First-principles data

We ran optB86b-vdW on Al1 Cr2 Fe1 in F-43m, cubic (remark: doubtful) and found that its magnetic moment is 0.26 μB/atom.
When Au2 Mg1 Mn1 in P4/mmm, tetragonal is calculated with mBEEF, the magnetic moment is 1.10 μB/atom.
When MnO in P42/mmc is calculated with r²SCAN, the magnetic moment is 1.88 μB/atom.
We ran r²SCAN on the (101) surface of Hf4ZrCo5 in P4/mmm (9.2 Å film) and found that its magnetic moment is 0.43 μB/atom.